DFT results

We ran PBEsol+DMFT on Ti(Mn) in a sheet of As1 Mn1 Se4 (Ti doping level: 25%) and found that its maximum long-time d-shell magnetic moment in the paramagnetic phase is 2.590 Bohr magnetons and its instantaneous d-shell moment (maximum over sites) is 2.949 Bohr magnetons.

We ran r2SCAN on A15 triniobium aluminide [Pm-3n] and found that its DOS within ~0.4 eV of EF is 1.221 states/eV per atom.

We ran HSE06 on the (11-20) surface of Ta2NbWC4 [R3m] (7.8 Å film) and found that its vacuum work function is 4.1 eV.

We ran PBEsol on neutral O(i) in orthorhombic Nb15 Ta1 [Cmmm] (32-atom supercell, Nb-rich conditions) and found that its energy of formation is -4.0 eV.

When a neutral Sr vacancy in Sr2NiH5 [I4mm] (32-atom cell, from the pure elements) is calculated with AM05 (remark: doubtful: it includes the strain energy of another functional's geometry), the energy of formation is 1.9 eV.

We ran LDA on tetragonal Ag2 Be1 I4 [I-42m] (remark: doubtful: it includes the strain energy of another functional's geometry) and found that its formation energy from the elements is -0.6 eV atom⁻¹.

When the (010) face of monoclinic dithallium tritelluride (Tl2Te3) [C2/c] (9.7 Å thin film) is calculated with SG4, the electron affinity χ is 3.7 eV.

When orthorhombic Ba1 S4 Sr3 [Cmmm] is calculated with r2SCAN0, the calculated max. energy gap near EF is 4.253 eV and the calculated gap between the highest occupied and lowest unoccupied levels is 4.253 eV.

When Cd substituting for Al in Au7Al3 [P63mc] (1 in 12) is calculated with HSE06, the DOS within ~0.4 eV of EF is 0.233 states/eV per atom.

When Te(I) (3-fold site) in rhombohedral Bi6 I12 Pb1 Pt1 [R-3] (on 1 of 24 sublattice sites) is calculated with HSE06+D3(BJ) (remark: doubtful: it includes the strain energy of another functional's geometry), the ΔE_sub is 1.3 eV.

When Pb substituting for In (site 3 of 6) in In3N2P [P3m1] (1 in 18) is calculated with PBEsol, the DOS within ~0.4 eV of EF is 0.116 states/eV per atom.

When the (11-20) face of rhombohedral rubidium hexafluororuthenate(V) (RbRuF6) [R-3m] (7.8 Å thin film) is calculated with PBEsol, the electron affinity χ is 6.5 eV.

When the (10-10) face of hexagonal Ir1 Ni2 Zn3 Zr3 [P-62m] (18.3 Å thin film) is calculated with LDA, the DOS within ~0.2 eV of EF is 0.807 states/eV per atom.

When neutral V(In) (site 3 of 3) in monoclinic Al4 As1 In3 P6 [Cm] (supercell size: 42 atoms) is calculated with r2SCAN, the average outward movement of the atoms coordinating the defect site is -0.119 angstrom and the largest atomic shift in the host crystal is 0.339 angstrom.

When the (101) face of tetragonal Au4 In1 Sc5 [P4/mmm] (13.2 Å thin film) is calculated with PBEsol, the vacuum work function is 3.8 eV.

When orthorhombic Ga2 Ir1 V3 Zr2 [Imm2] is calculated with r2SCAN (remark: doubtful), the atomic volume is 16 A^3/atom.